Simulation summary

CdZn4SSe4 [I-4m2]
functional: r2SCAN
lowest Γ-point phonon frequency excluding acoustic modes (imaginary reported as negative): 41.25 1/cm
mean electronic dielectric constant ε∞: 6.278
zero-frequency electronic refractive index (directional average): 2.506

monoclinic Al2Cu2Se3Te [C2, No. 5]
functional: PET-MAD-S 1.6 (machine-learned potential)
lowest Γ-point phonon frequency excluding acoustic modes (imaginary reported as negative): 55.42 1/cm